Simulation summary

When CrAu5 [Cmmm] is calculated with PBEsol+SOC, the net magnetization is 0.0 Bohr magnetons per atom.
When PdNi2Ga [P4/mmm] is calculated with AM05, the net magnetization is 0.2 Bohr magnetons per atom.
We ran PBEsol+SOC on Mg3Pt6Co2Ni [C2/m] and found that its net magnetization is 0.4 Bohr magnetons per atom.
We ran PBEsol+SOC on MgVI4 [P2/m] and found that its net magnetization is 0.5 Bohr magnetons per atom.
We ran PBEsol on NiV [Pm-3m] and found that its net magnetization is 0.6 Bohr magnetons per atom.
We ran HSE06 on TbAgTe2 [P-421m] and found that its net magnetization is 0.0 Bohr magnetons per atom.
We ran HISS on Mn3Ir [Pm-3m] (remark: doubtful) and found that its net magnetization is 2.9 Bohr magnetons per atom.
We ran SCAN on TiFeB2 [Amm2] and found that its net magnetization is 0.5 Bohr magnetons per atom.
We ran PBEsol on EuMg2Au [Cmcm] and found that its net magnetization is 1.8 Bohr magnetons per atom.
We ran HSE12 on CuCrSe2 [R3m] (P = 15 GPa) and found that its net magnetization is 0.8 Bohr magnetons per atom.
When Cr3WSb8 [P422] ((110) biaxial strain, ε = -1.2%) is calculated with HSE06, the net magnetization is 0.9 Bohr magnetons per atom.
When CrGa2Se4 [P-3m1] is calculated with LDA+U, the net magnetization is 0.6 Bohr magnetons per atom.
We ran PBEsol on MnRh [Pm-3m] (remark: not the ground state) and found that its net magnetization is 0.0 Bohr magnetons per atom.
We ran TM on TaWV2S8 [Pmm2] ((010) biaxial strain, ε = +1.6%) and found that its net magnetization is 0.2 Bohr magnetons per atom.
When TaRhCoMn [I-4m2] is calculated with optB88-vdW, the net magnetization is 0.0 Bohr magnetons per atom.
When MnGe4S2Se3 [R3m] is calculated with PBEsol (remark: not the ground state), the net magnetization is 0.5 Bohr magnetons per atom.